CdSc2O4 (Fd-3m) / DFT-r2SCAN / ε_inf: 4.20 / lowest optical phonon frequency at Γ: 127 cm-1 / wavenumber of the highest vibrational mode at the Brillouin zone center with TO–LO splitting: 656 cm-1 / mean polar phonon frequency: 286 cm-1 / lowest principal static relative permittivity: 15.3
TaMo3 (Pm-3n), (211) face / DFT-r2SCAN / specific surface energy: 3.04 J m⁻²
SrPd2P2 (I4/mmm) / DFT-r2SCAN / G: 54 GPa / Young modulus: 139 GPa
Ag2HgGeTe4 (I-4) / DFT-HSE06 / net magnetization: 0.00 Bohr magnetons per atom
Ga2SbS4 (P4/nnc) / r2SCAN+rVV10 / volumetric mass density: 3.96 g/cm^3 / decomposition energy (negative if stable): 0 meV per atom / energy of cohesion: 3.68 eV/atom
Sr6HfSe8 (Fm-3m) / DFT-r2SCAN / K0: 41 GPa
HfZrMo4 (F-43m) / DFT-r2SCAN / E_form: -0.15 eV/atom
MgZnS2 (P-4m2) / r2SCANh / calculated direct gap Eg^dir: 3.87 eV / volumetric mass density: 3.03 g/cm^3 / decomposition energy (negative if stable): 30 meV per atom